Simulation summary

With PBEsol, we obtain for a two-dimensional structure of ZrPI (remark: doubtful) an ionization energy of 6.4 eV.